According to PBEsol, Ba$_2$ReH$_7$ (space group Cm, No. 8) has a formation energy of -0.46 eV per atom.

According to AM05, Li$_2$YAlSeS$_3$ (space group Pm, No. 6) has a formation energy of -1.40 eV per atom.

According to MACE-MPA-0 (machine-learned potential), AgCd$_2$GaTe$_4$ (space group Pmn2$_1$, No. 31) has a formation energy of -0.40 eV per atom.

According to HSE06, LaNi$_2$Ga (space group R$\bar{3}$m, No. 166) (remark: doubtful: it includes the strain energy of another functional's geometry) has a formation energy of -0.54 eV per atom.

According to MACE-MPA-0+D3(BJ) (machine-learned potential), Cs2NaNbSe4 (space group I-42m) has a formation energy of -1.07 eV per atom.

At the PET-OMAD-S (machine-learned potential) level, Ga2Al3P3Sb2 (space group Imm2) shows a formation energy of -0.29 eV per atom.

According to r2SCAN, SrMg$_2$AsP (space group P$\bar{3}$m1, No. 164) (superlattice, 2/2 stacking) has a formation energy of -1.15 eV per atom.

At the HSE06 level, BaCuGe$_3$ (space group I4mm, No. 107) (remark: doubtful: it includes the strain energy of another functional's geometry) shows a formation energy of -0.35 eV per atom.

According to HSE06, NbRu5Al4 (space group P4/mmm) has a formation energy of -0.82 eV per atom.

According to PBEsol, SrGaPO (space group P3m1) has a formation energy of -1.64 eV per atom.

At the HSE06 level, Zr$_4$Pt$_2$CN (space group P$\bar{3}$m1, No. 164) shows a formation energy of -1.11 eV per atom.

According to r2SCAN, PtCu5 (space group P-62m) has a formation energy of -0.08 eV per atom.

At the r2SCAN+D3(BJ) level, Po$_3$TeSe$_8$ (space group P2/m, No. 10) shows a formation energy of -0.10 eV per atom.

According to r2SCAN, Ti2Cu3Ga (space group R-3m) has a formation energy of -0.27 eV per atom.

At the MACE-MPA-0+D3(BJ) (machine-learned potential) level, Ba$_2$LaBiO$_6$ (space group Fm$\bar{3}$m, No. 225) shows a formation energy of -2.60 eV per atom.

At the r2SCAN+SOC level, BaMg$_2$PtAu (space group I4mm, No. 107) shows a formation energy of -0.72 eV per atom.

At the rVV10 level, AsP$_3$ (space group P$\bar{3}$m1, No. 164) shows a formation energy of 0.05 eV per atom.

At the LDA level, SrAl$_2$O$_4$ (space group Ama2, No. 40) (remark: doubtful: it includes the strain energy of another functional's geometry) shows a formation energy of -3.39 eV per atom. When SrAl2O4 (P21) is measured, the formation enthalpy is -2338.9 kJ/mol (298 K).

According to r2SCAN, CaCd$_5$As$_4$ (space group P$\bar{3}$m1, No. 164) has a formation energy of -0.43 eV per atom.

At the HSE06 level, NiSnO2 (space group P63/mmc) (remark: not the ground state) shows a formation energy of -1.04 eV per atom.

According to BEEF-vdW, YPdAgGe$_2$ (space group I$\bar{4}$m2, No. 119) has a formation energy of -0.51 eV per atom.

According to r2SCAN+D3(BJ)-ATM, HfSnS2Se2 (space group Cm) has a formation energy of -1.06 eV per atom.

At the rev-vdW-DF2 level, HfTi3C2N2 (space group Pmmm) (remark: doubtful: it includes the strain energy of another functional's geometry) shows a formation energy of -1.53 eV per atom.

At the rVV10 level, TaNbF8 (space group Cmmm) (remark: doubtful: it relaxed to a cell whose proportions differ from the given one's by over 8%) shows a formation energy of -3.07 eV per atom.